{"formula": "germanium-tellurium-sulfur glass (13 at.% Ge, 37 at.% Te and 50 at.% S)", "xc": "r²SCAN+rVV10", "remark": "a learned potential made the glass", "density [g/cm³]": 3.95}
{"formula": "amorphous Si83La17 oxynitride with 66% N", "xc": "r²SCAN+rVV10", "remark": "a learned potential made the glass", "density [g/cm³]": 3.632, "Young's modulus [GPa]": 137.163, "mean coordination of the cations": 4.508, "mean bond length [Å]": 1.953, "formation energy [eV/atom]": -1.795}
{"formula": "amorphous Si89Al11 oxynitride with 10% N", "xc": "r²SCAN+rVV10", "remark": "a learned potential made the glass", "density [g/cm³]": 2.480, "Young's modulus [GPa]": 93.823, "mean coordination of the cations": 3.981, "mean bond length [Å]": 1.650, "formation energy [eV/atom]": -2.731}
{"formula": "amorphous Ni54Pt28Al18", "xc": "DFT (r2SCAN)", "remark": "a learned potential made the glass; some cells are partly ordered", "density [g/cm³]": 12.0}
{"formula": "Si/W-doped In2O3 glass (10 cation % Si and 7 cation % W)", "xc": "r²SCAN+rVV10", "remark": "a learned potential made the glass", "density [g/cm³]": 6.50}
{"formula": "non-crystalline iron-chromium-silicon-boron (59 at.% Fe, 25 at.% Cr, 5 at.% Si and 11 at.% B)", "xc": "DFT (r2SCAN)", "remark": "a learned potential made the glass", "density [g/cm³]": 6.97}
{"formula": "Hf/In-doped SnO2 glass (15 cation % Hf and 5 cation % In)", "xc": "r²SCAN+rVV10", "remark": "a learned potential made the glass", "density [g/cm³]": 7.027, "Young's modulus [GPa]": 136.183, "mean coordination of the cations": 5.990, "mean bond length [Å]": 2.084, "formation energy [eV/atom]": -2.042}
{"formula": "arsenic-antimony-selenium-sulfur glass (12 at.% As, 25 at.% Sb, 51 at.% Se and 12 at.% S)", "xc": "r²SCAN+rVV10", "remark": "a learned potential made the glass", "density [g/cm³]": 4.745, "Young's modulus [GPa]": 19.007, "mean bond length [Å]": 2.540, "formation energy [eV/atom]": -0.119}
{"formula": "Hf-Mg-Al-O glass (cation ratio Hf:Mg:Al = 65:18:17)", "xc": "r²SCAN+rVV10", "remark": "a learned potential made the glass", "density [g/cm³]": 7.85}
{"formula": "amorphous Si63La37 oxynitride with 22% N", "xc": "r²SCAN+rVV10", "remark": "a learned potential made the glass", "density [g/cm³]": 4.341, "Young's modulus [GPa]": 98.750, "mean coordination of the cations": 5.248, "mean bond length [Å]": 2.128, "formation energy [eV/atom]": -2.867}
{"formula": "amorphous La38Al24Hf21Si17 oxide", "xc": "r²SCAN+rVV10", "remark": "a learned potential made the glass", "density [g/cm³]": 5.741, "Young's modulus [GPa]": 91.503, "mean coordination of the cations": 5.724, "mean bond length [Å]": 2.190, "formation energy [eV/atom]": -3.520}
{"formula": "ITO glass (In:Sn = 68:32)", "xc": "r²SCAN+rVV10", "remark": "a learned potential made the glass", "density [g/cm³]": 6.75}
{"formula": "non-crystalline iron-gallium-boron (68 at.% Fe, 5 at.% Ga and 27 at.% B)", "xc": "DFT (r2SCAN)", "remark": "a learned potential made the glass", "density [g/cm³]": 7.232, "mean coordination": 11.93, "mean bond length [Å]": 2.437, "formation energy [eV/atom]": -0.018}
{"formula": "germanium-antimony-tellurium glass (40 at.% Ge, 21 at.% Sb and 39 at.% Te)", "xc": "r²SCAN+rVV10", "remark": "a learned potential made the glass", "density [g/cm³]": 5.600, "Young's modulus [GPa]": 29.978, "mean coordination": 3.120, "mean bond length [Å]": 2.711, "formation energy [eV/atom]": 0.084}
{"formula": "amorphous Mo46B34Al20", "xc": "DFT (r2SCAN)", "remark": "a learned potential made the glass", "density [g/cm³]": 7.135, "mean coordination": 11.324, "mean bond length [Å]": 2.581, "formation energy [eV/atom]": -0.090}
{"formula": "Al-Hf-Si-O glass (cation ratio Al:Hf:Si = 55:35:10)", "xc": "r²SCAN+rVV10", "remark": "a learned potential made the glass", "density [g/cm³]": 5.80}